First-principles data

## RuBiF7 (P2_12_12_1)
r2SCAN+rVV10 results
remark: the magnetic order is undecided
max. atomic moment: 1.15 Bohr magnetons
magnetic polarization J: 0.00 T
energy gain of the FM state over the most stable alternative spin configuration: -1 meV per magnetic atom

## Mo2Mn2CuAl2B2 (Cmmm)
r2SCAN results
max. atomic moment: 3.67 Bohr magnetons
magnetic polarization J: 0.00 T
absolute spin polarisation at the Fermi level: 0.00 %
energy gain of the FM state over the most stable alternative spin configuration: -170 meV per magnetic atom

## NiPt2Zn (P4/mmm)
r2SCAN results
max. atomic moment: 0.90 Bohr magnetons
magnetic polarization J: 0.26 T
absolute spin polarisation at the Fermi level: 38 %
energy gain of the FM state over the most stable alternative spin configuration: 6 meV per magnetic atom

## MoW2O7 (P2_1/c)
r2SCAN+U+rVV10 results
max. atomic moment: 1.69 Bohr magnetons
magnetic polarization J: 0.40 T
absolute spin polarisation at the Fermi level: 99 %
energy gain of the FM state over the most stable alternative spin configuration: 25 meV per magnetic atom